At the optB88-vdW level, filled beta-cristobalite-type TaCsN<sub>2</sub> (remark: doubtful) shows a harmonic average of the effective mass of holes over crystal directions of 0.486 m_0. At the DFT (LDA) level, HgCd<sub>3</sub>S<sub>3</sub>Te (Cm, monoclinic) shows a mean atomic volume of 25.6 Å³ per atom.